DFT results

We ran HSE06 hybrid DFT on the Al_Si-Al_Si associate in 4H-SiC (both defect sites at hexagonal (h) Si positions, net magnetization 1 μB in charge state -1 and 0 μB in charge state -2) (remark: the pair isn't bound at some charges; from an extrapolated curve; such barriers missed their lab check, and real ones can be far lower) and found that its classical hole-capture energy barrier from the crossing of the configuration-coordinate curves, initial charge -2 is 0.38 eV.
We ran DD-r2SCAN on a Bi_Y center in cubic Y2O3 (Y sublattice position coordinated by 6 O atoms, mean separation 2.28 Å, total spin magnetization 0 μB (charge state +2), 1 μB (charge state +1)) (remark: one charge is never the lowest (negative U); the host also self-traps holes; such barriers missed their lab check, and real ones can be far lower) and found that its classical hole-capture energy barrier from the crossing of the configuration-coordinate curves, initial charge +1 is 0.37 eV and its non-radiative hole-capture barrier by Marcus theory, starting from charge state +1 is 0.27 eV.
When C on O's site next to interstitial H in beta-Ga2O3 (C2/m) (on the O site with 3 Ga neighbours at a mean 1.91 Å, net spin 0 μB at charge +3 and 1 μB at charge +2, in a metastable form at charge +3) is calculated with r2SCAN meta-GGA (remark: it has rearranged away from the named sites; one charge is never the lowest (negative U); one vibration describes it poorly; the host also self-traps holes; such barriers missed their lab check, and real ones can be far lower), the classical hole-capture energy barrier from the crossing of the configuration-coordinate curves, initial charge +2 is 0.09 eV.
We ran DD-r2SCAN on the Ti_Hf-N_i associate in monoclinic HfO2 (total magnetization (μB): 0 for q = +1, 1 for q = 0, metastable minimum for q = 0) (remark: one charge is never the lowest (negative U); such barriers missed their lab check, and real ones can be far lower) and found that its classical electron trapping barrier from configuration-coordinate potential energy curves, defect charge +1 before capture is 0.76 eV and its Marcus barrier for conduction-band electron capture by the +1 charge state is 0.74 eV.
We ran r2SCAN meta-GGA on the O_N-H_i associate in beta-Si3N4 (P6_3/m, #176) (3-fold Si-coordinated N site, mean distance 1.74 Å, total magnetic moment 0 μB for q = -2 and 1 μB for q = -3, metastable configuration for q = -2) (remark: it has rearranged away from the named sites; one charge is never the lowest (negative U); the pair isn't bound at some charges; such barriers missed their lab check, and real ones can be far lower) and found that its classical electron trapping barrier from configuration-coordinate potential energy curves, defect charge -2 before capture is 0.25 eV.
We ran r2SCAN meta-GGA on an Ag_Al center in alpha-Al2O3 (R-3c, #167) (total magnetic moment 1 μB for q = +1 and 2 μB for q = 0) (remark: from an extrapolated curve; such barriers missed their lab check, and real ones can be far lower) and found that its classical hole-capture energy barrier from the crossing of the configuration-coordinate curves, initial charge 0 is 0.00 eV.
We ran HISS on Tc on Ti's site in rutile TiO2 (P42/mnm) (net spin 0 μB at charge +3 and 1 μB at charge +2) (remark: depends on the cell's size; such barriers missed their lab check, and real ones can be far lower) and found that its classical electron trapping barrier from configuration-coordinate potential energy curves, defect charge +3 before capture is 1.06 eV and its Marcus barrier for conduction-band electron capture by the +3 charge state is 1.03 eV.
When an As_N center in w-AlN (total magnetic moment 1 μB for q = +1 and 0 μB for q = 0) is calculated with HISS (remark: from an extrapolated curve; such barriers missed their lab check, and real ones can be far lower), the classical hole-capture energy barrier from the crossing of the configuration-coordinate curves, initial charge 0 is 0.25 eV.
When an Y_Ge center in hexagonal GeO2 (total magnetic moment 1 μB for q = 0 and 0 μB for q = -1) is calculated with HSE06 hybrid DFT (remark: the same atoms are lower as another defect; the carrier changes its orbital on the way; one vibration describes it poorly; such barriers missed their lab check, and real ones can be far lower), the classical electron trapping barrier from configuration-coordinate potential energy curves, defect charge 0 before capture is 1.06 eV, the Marcus barrier for conduction-band electron capture by the 0 charge state is 0.88 eV and the non-radiative hole-capture barrier by Marcus theory, starting from charge state -1 is 0.01 eV.
We ran HSE06 hybrid DFT on a Sc_Ce center in ceria (CeO2) (total magnetic moment 1 μB for q = 0 and 0 μB for q = -1) (remark: from an extrapolated curve; such barriers missed their lab check, and real ones can be far lower) and found that its classical electron trapping barrier from configuration-coordinate potential energy curves, defect charge 0 before capture is 0.27 eV, its Marcus barrier for conduction-band electron capture by the 0 charge state is 0.46 eV, its classical hole-capture energy barrier from the crossing of the configuration-coordinate curves, initial charge -1 is 0.02 eV and its non-radiative hole-capture barrier by Marcus theory, starting from charge state -1 is 0.05 eV.
When a Te_O center in cubic In2O3 (total magnetic moment 0 μB for q = +2 and 1 μB for q = +1) is calculated with r2SCAN meta-GGA (remark: one charge is never the lowest (negative U); the host also self-traps holes; such barriers missed their lab check, and real ones can be far lower), the classical hole-capture energy barrier from the crossing of the configuration-coordinate curves, initial charge +1 is 0.06 eV.
We ran r2SCAN meta-GGA on the V_O-V_O associate in quartz (SiO2) (P3_221, #154) (total magnetic moment 0 μB for q = +2 and 1 μB for q = +1) (remark: one charge is never the lowest (negative U); an unsure charge correction; the carrier changes its orbital on the way; such barriers missed their lab check, and real ones can be far lower) and found that its classical hole-capture energy barrier from the crossing of the configuration-coordinate curves, initial charge +1 is 0.28 eV and its non-radiative hole-capture barrier by Marcus theory, starting from charge state +1 is 0.15 eV.
We ran r2SCAN meta-GGA on the Mn_Ga-Sn_Ga associate in hexagonal GaN (total magnetic moment 4 μB for q = +1 and 5 μB for q = 0) (remark: from an extrapolated curve; such barriers missed their lab check, and real ones can be far lower) and found that its classical hole-capture energy barrier from the crossing of the configuration-coordinate curves, initial charge 0 is 0.12 eV.
When Bi on Si's site next to C on Si's site in diamond cubic Si (Fd-3m) (net spin 0 μB at charge +1 and 1 μB at charge 0) is calculated with HISS (remark: such barriers missed their lab check, and real ones can be far lower), the classical hole-capture energy barrier from the crossing of the configuration-coordinate curves, initial charge 0 is 0.12 eV.
We ran HISS on N on O's site in monoclinic ZrO2 (P21/c) (on the O site with 3 Zr neighbours at a mean 2.09 Å, net spin 1 μB at charge +4 and 0 μB at charge +3, in a metastable form at charge +3) (remark: it has rearranged away from the named sites; one charge is never the lowest (negative U); the host also self-traps holes; such barriers missed their lab check, and real ones can be far lower) and found that its classical hole-capture energy barrier from the crossing of the configuration-coordinate curves, initial charge +3 is 0.04 eV and its non-radiative hole-capture barrier by Marcus theory, starting from charge state +3 is 0.04 eV.
We ran HSE06 hybrid DFT on the P_Ge-P_Ge associate in Ge-I (total magnetic moment 0 μB for q = +2 and 1 μB for q = +1) (remark: the pair isn't bound at some charges; from an extrapolated curve; such barriers missed their lab check, and real ones can be far lower) and found that its classical electron trapping barrier from configuration-coordinate potential energy curves, defect charge +2 before capture is 0.11 eV, its Marcus barrier for conduction-band electron capture by the +2 charge state is 0.03 eV and its non-radiative hole-capture barrier by Marcus theory, starting from charge state +1 is 0.02 eV.
We ran HISS on Se on O's site in wurtzite ZnO (P63mc) (net spin 1 μB at charge +1 and 0 μB at charge 0) (remark: from an extrapolated curve; such barriers missed their lab check, and real ones can be far lower) and found that its classical hole-capture energy barrier from the crossing of the configuration-coordinate curves, initial charge 0 is 0.00 eV.
When a Ni_La center in hexagonal La2O3 (total magnetic moment 3 μB for q = 0 and 2 μB for q = -1) is calculated with HSE06 hybrid DFT (remark: the carrier changes its orbital on the way; the host also self-traps holes; from an extrapolated curve; such barriers missed their lab check, and real ones can be far lower), the classical hole-capture energy barrier from the crossing of the configuration-coordinate curves, initial charge -1 is 0.03 eV.
We ran HISS on a Sb_Hf center in HfSiO4 (I4_1/amd, #141) (total magnetic moment 0 μB for q = -3 and 1 μB for q = -4) (remark: one charge is never the lowest (negative U); such barriers missed their lab check, and real ones can be far lower) and found that its classical electron trapping barrier from configuration-coordinate potential energy curves, defect charge -3 before capture is 0.08 eV and its Marcus barrier for conduction-band electron capture by the -3 charge state is 0.08 eV.
We ran HSE06 hybrid DFT on Al on Ga's site next to Li on Zn's site in InGaZnO4 (P2/m) (with its cations ordered, net spin 2 μB at charge +1 and 1 μB at charge 0) (remark: the pair isn't bound at some charges; the carrier changes its orbital on the way; from an extrapolated curve; such barriers missed their lab check, and real ones can be far lower) and found that its classical electron trapping barrier from configuration-coordinate potential energy curves, defect charge +1 before capture is 0.55 eV, its Marcus barrier for conduction-band electron capture by the +1 charge state is 0.92 eV and its non-radiative hole-capture barrier by Marcus theory, starting from charge state 0 is 0.13 eV.
When a Sr_Hf center in ordered Hf0.5Zr0.5O2 (Pc, #7) (total magnetic moment 1 μB for q = +1 and 0 μB for q = 0) is calculated with DD-r2SCAN (remark: the same atoms are lower as another defect; the host also self-traps holes; from an extrapolated curve; such barriers missed their lab check, and real ones can be far lower), the classical hole-capture energy barrier from the crossing of the configuration-coordinate curves, initial charge 0 is 0.01 eV and the non-radiative hole-capture barrier by Marcus theory, starting from charge state 0 is 0.02 eV.
We ran HISS on a F_O center in Si2N2O (Cmc2_1, #36) (total magnetic moment 0 μB for q = +1 and 1 μB for q = 0) (remark: one charge is never the lowest (negative U); one vibration describes it poorly; from an extrapolated curve; such barriers missed their lab check, and real ones can be far lower) and found that its classical electron trapping barrier from configuration-coordinate potential energy curves, defect charge +1 before capture is 0.15 eV, its Marcus barrier for conduction-band electron capture by the +1 charge state is 0.03 eV and its non-radiative hole-capture barrier by Marcus theory, starting from charge state 0 is 0.34 eV.